First-principles data

At the HSE06 ΔSCF on r2SCAN+rVV10 geometries level, a surface Hf atom (bonded to 4 O and 2 F, and to Cl of the adsorbate; 3.3 Å below the adsorbate-free surface's top heavy atom) beside reacted SiCl4 (split into Cl3Si (on O) and Cl (on Hf)) on amorphous HfO2 with 6.7 F per nm² (coverage 0.84 per nm²) (remark: its lab check passed, but had no case like this; one small patch, and a learned potential made the glass; the surface is metastable, as it has a lower form; its calibration, in a metal, may not carry over; other products may be lower; less sure for a transition metal in a compound) shows a binding energy Eb of the hafnium 4f7/2 level with respect to the vacuum level of the surface without adsorbates (calibrated to one measured line) of 22.50 eV.
At the HSE06 on r2SCAN geometries level, an O atom (bonded to 1 In and 2 Ga; 2.61 Å from the defect) at an O vacancy (charge +2; the missing O was bonded to 4 In; nearest metals In at 2.2 Å, In at 2.4 Å, In at 2.6 Å, In at 2.7 Å and In at 3.5 Å) in a-InGaO (In:Ga = 2:1) (remark: such values missed their lab check; a learned potential made the glass) shows a ¹⁷O quadrupole coupling constant (C_Q) of 4.40 MHz.
According to hybrid DFT (HSE06), a defect pair of N substituting for O and Sc substituting for Hf in ordered Hf0.5Zr0.5O2 (Pc) (polar orthorhombic phase, Hf and Zr in alternate (001) planes, charge +3, spin 1/2, on the O site with 2 Hf and 1 Zr at a mean 2.11 Å, about C1 symmetry, nucleus: Hf with 6 O at 2.05 to 2.23 Å and 1 N at 2.30 Å, 2.3 Å from the atom with the most spin) has a spin-up minus spin-down electron count in the atom's Voronoi cell of 0.002 electrons and an atomic d spin population ρd (PAW sphere) of 0.002 electrons.
According to binary-encounter-Bethe (BEB) theory on G0W0 levels//ωB97X-D3(BJ), gaseous BH(tBu)2 (name: bis(tert-butyl)borane) (remark: not checked against measurements) has an E(σ_max) for electron-impact ionization of 72 eV.
At the DFT (r2SCAN) level, an ordered substitutional alloy with Al occupying 1/16 of the W sites in tungsten (W) (Im-3m) (neutral W15Al supercell, space group Pm-3m, uniaxial tension along [100], transverse stresses relaxed) shows a true stress in tension at 15% strain of 27.6 GPa and a true stress in tension at 17.5% strain of 26.7 GPa.
According to DD-PBE0 on HSE06 geometries, a defect pair of N substituting for O and an interstitial Na atom in alpha-quartz silica (charge -1, spin 1/2, about C1 symmetry, nucleus: O with 2 Si at 1.59 to 1.71 Å, 1.71 Å from the atom with the most spin) (remark: this charge is never the stable one) has an a_iso(¹⁷O) of -139 MHz, an A_dip(¹⁷O) (A∥ = A_iso + 2A_dip) of -18.6 MHz, a ¹⁷O quadrupole coupling constant of -4.64 MHz and a spin-up minus spin-down electron count in the atom's Voronoi cell of 0.140 electrons.
According to BEEF-vdW on rev-vdW-DF2 geometries, an ordered monolayer of the thiol C8H18S (R-SH → RS* + ½ H2, R = octyl) on bare Pd(111) (3.81 molecules per nm², 1 per cell) (remark: not checked against measurements; r2SCAN+rVV10's magnetism here may be an artefact) has a per-molecule reaction energy ΔEr (from the uncoated surface and gaseous reactant, ΔEr < 0 favorable) of -1.62 eV and a bare-surface work function Φ0 of 5.48 eV.
According to r2SCAN+rVV10, a bilayer of WSiGeN4 (N-Ge-N-W-N-Si-N from the bottom) on WSiGeN4 (N-Si-N-W-N-Ge-N from the bottom) with its upper layer shifted 7/12 of the cell's long diagonal from AbBcBbA AcCbCcA stacking (sites lettered from the bottom, anions in capitals, AbBcBbA BaAcAaB is at 1/3) (remark: not checked against measurements) has an energy relative to AbBcBbA BaAcAaB stacking of 40.43 meV per unit cell and a d_int (distance between the layers' facing atomic planes) of 2.959 Å.